DFT results

Compound, Symmetry, System, Theory, Remark, Result
CaPdAg4, "F-43m, no. 216", "biaxial ε∥ = +1%, (111) plane", DFT (r2SCAN), -, volume 19.4 Å^3/atom
Ag3TaSSe3, "R3m, no. 160", -, rev-vdW-DF2, -, lowest optical phonon frequency at Γ (imaginary shown as negative) 31.58 cm⁻¹
BeZn3Se2STe, "Cm, no. 8", -, mTASK, -, hole conductivity effective mass (directional harmonic mean) 0.422 mₑ
MgGeN2, R3m, -0.5% uniaxial strain along [0001], DFT-PBEsol, -, E_strain 0.276 meV/atom; σ_uniaxial (tensile > 0) -1.405 GPa
MgTaCo2, "P4/mmm, no. 123", -, HISS, -, "near-Fermi-level density of states (DOS, window half-width ≈ 0.2 eV) 0.363 states/eV per atom; spin polarization near EF -14.80 %; highest spin moment of any atom 1.719 μ_B"
HfTi2GaB, "P4/mmm, no. 123", -, PET-OMat-S (machine-learned potential), -, lowest optical phonon frequency at Γ (imaginary shown as negative) 110.2 cm⁻¹
Al5As3Sb2, "R3m, no. 160", -, PET-MAD-S 1.6+D3(BJ) (machine-learned potential), -, C44 31.06 GPa; νH 0.268; estimated Vickers hardness (empirical correlation) 5.115 GPa; longitudinal wave velocity of the polycrystalline aggregate 5.173 km/s; isotropic aggregate VS 2.913 km/s; θD from the mean sound velocity 329.6 K
Sc3Zn2Ga, P-3m1, -, DFT-PBEsol, -, "C33 190.4 GPa; C44 42.12 GPa; ħω_p (directional average) 3.577 eV; Drude ħω_p (ab-plane component) 3.612 eV; bare c-axis plasma frequency ωp,c 3.506 eV; (ρλ)_avg over directions 13.20 10⁻¹⁶ Ω m²"
In3AlP2Sb2, "P3m1, no. 156", -, DFT (LDA), -, ΔEf -0.13 eV/atom
K2BeGeTe4, I-4, +1% biaxial strain in the (001) plane, DFT (r2SCAN), -, calculated smallest direct gap 1.646 eV
Ag2Al2Se3Te, C2, -, DFT-PBEsol, -, hole conductivity effective mass (directional harmonic mean) 0.283 mₑ; G_VRH 17.85 GPa; E_Hill 48.56 GPa; Γ-point frequency of the computational cell's topmost phonon branch 348.0 cm⁻¹; νH 0.360; longitudinal wave velocity of the polycrystalline aggregate 3.971 km/s
rhombohedral antimony tritelluride, "R-3m, no. 166", -, vdW-DF2, doubtful: the gap is so narrow that the bands may be crossed or inverted, calculated smallest direct gap 0.139 eV
CdAlBiTe, "R3m, no. 160", -, DFT-PBEsol, without LO-TO splitting, highest optical phonon frequency at Γ 294 cm⁻¹
B4PAs2Sb, "Pmm2, no. 25", -, GFN1-xTB (tight binding), without LO-TO splitting, highest optical phonon frequency at Γ 735 cm⁻¹
In5N4P, "R3m, no. 160", -, r²SCAN+D4, -, volume 17.2 Å^3/atom
K2Li2SnSe4, "C2/m, no. 12", -, r²SCAN+D3(BJ)-ATM, -, volume 24.3 Å^3/atom